| formula | system | method | remark | energy of the crystal that it was cut from relative to the bulk monoclinic (P21/c) phase [meV per cation] |
|---|---|---|---|---|
| vacuum-separated Hf0.5Zr0.5O2 (001) slab containing 6 cation planes and constructed from the tetragonal structure (space group P42/nmc) | indexed on a 3.6 × 3.6 × 5.2 Å cell, Hf and Zr in alternate planes, with 1 × (O replaced by 2 Cl) on each face per 26 Å² cell | PBEsol on r²SCAN+rVV10 geometries | not checked against measurements | 106.7 |
| a free-standing (111) film of 5 cation layers cut from cubic (Fm-3m) ZrO2 | in-plane lattice relaxed, with areas as cut, bare, held to its symmetry | r²SCAN+rVV10 | not checked against measurements | 138.1 |
| a free-standing (001) film of 4 cation layers cut from tetragonal (P42/nmc) HfO2 | indexed on a 3.6 × 3.6 × 5.2 Å cell, with 2 × (O replaced by 2 F) on each face per 25 Å² cell | HSE06 on r²SCAN+rVV10 geometries | not checked against measurements | 154.7 |